reaction IrCl* → Ir* + Cl* on Al/Ir-terminated IrAl(110) precovered with 6.8 Al(CH3) per nm², periodic surface cell of 1.02 square nanometres
functional: RPBE//rev-vdW-DF2
remark: the layer rearranges into a higher form than its reference, and a lower one may exist; an adsorbed state may be short-lived; only an estimate, as no saddle converged; the top lies below the separated reactants or products
reverse Ea relative to isolated adsorbed products: -0.27 eV

H abstraction from HCOOH* to give COOH* and H* on Ru(10-15) bearing 1.8 PhEt per nm², 1.69 nm² cell, PhEt: ethylbenzene
functional: rev-vdW-DF2
remark: this method missed its lab check on clean surfaces' barriers; the saddle is mainly another motion than the bond's breaking
reverse Ea relative to isolated adsorbed products: 0.77 eV

cleavage of SiH2I2* into SiHI2* + H* on a δ-Ni2Si(100) slab (cell axes b < a < c) terminated by Ni and pre-covered by 5.7 Cl per nm², periodic surface cell of 1.05 square nanometres
functional: rev-vdW-DF2
remark: this method missed its lab check on clean surfaces' barriers
reverse Ea relative to isolated adsorbed products: 0.76 eV
transition-state energy referenced to the vapor-phase reactant: -1.34 eV
coverage-induced shift of the transition-state energy from its clean-surface value, both relative to the gas phase: 1.12 eV

the reaction SiH3CH3* → SiH2CH3* + H* on Si-terminated CoSi2(111) precovered with 1.8 PF3 per nm², 1.12 nm² cell
functional: RPBE//rev-vdW-DF2
reverse Ea relative to isolated adsorbed products: 1.27 eV
coverage-induced shift of the transition-state energy from its clean-surface value, both relative to the gas phase: 0.15 eV

H transfer to the surface (AlH(CH3)2* → Al(CH3)2* + H*) on the Al-terminated RuAl(100) slab with a preadsorbed O layer of 16.7 atoms nm⁻², periodic surface cell of 1.07 square nanometres
functional: optB88-vdW//rev-vdW-DF2
remark: the same calculation in rev-vdW-DF2 missed its lab check on clean surfaces' barriers; the surface itself rearranges; the layer rearranges into a lower form than its reference; an adsorbed state may be short-lived; the layer has a lower arrangement that the search missed; only an estimate, as no saddle converged
reverse Ea relative to isolated adsorbed products: 1.78 eV

reaction Si3H8* → SiH3SiH2* + SiH3* on Si-terminated PtSi(011) (axes b < a < c) precovered with 6.3 Cl per nm², periodic surface cell of 1.58 square nanometres
functional: rev-vdW-DF2
remark: this method missed its lab check on clean surfaces' barriers; the surface itself rearranges
reverse Ea relative to isolated adsorbed products: 1.88 eV

elementary step Al(CH3)F* → Al(CH3)* + F* on RhAl(110) (Al/Rh termination) precovered with 6.9 Al(CH3) nm⁻², periodic surface cell of 1.01 square nanometres
functional: RPBE//rev-vdW-DF2
remark: the surface itself rearranges; the layer rearranges into a higher form than its reference, and a lower one may exist; the saddle has no imaginary mode on a rigid slab
reverse Ea relative to isolated adsorbed products: 1.21 eV

reaction H2* → 2 H* on Al/Sc-terminated Al3Sc(111) precovered with 16.4 Al per nm², periodic surface cell of 1.16 square nanometres
functional: r²SCAN+rVV10//rev-vdW-DF2
remark: the same calculation in rev-vdW-DF2 missed its lab check on clean surfaces' barriers; the surface itself rearranges
reverse Ea relative to isolated adsorbed products: 1.15 eV